First-principles data

- Nb₃Al₂C [No. 213], point defect P_C, 1 in 4: HSE06 hybrid DFT (remark: doubtful: it includes the strain energy of another functional's geometry) substitution energy E_sub 0.21 eV
- ordered CdS₀.₅Se₀.₅ [No. 122], (110)-oriented surface, 8.4 Å film: MS-B86bl computed direct band gap 1.847 eV
- BaPbSr2Hf2S8 [Amm2]: HSE06 hybrid DFT cell volume per atom 26.3 Å³/atom
- Mg₈Rh₂Au [No. 2], point defect V_Mg× (next to 1 Au, 6 Mg and 3 Rh), 33-atom cell: r2SCAN meta-GGA average DOS within approximately ±0.4 eV of the Fermi level 0.377 states/eV per atom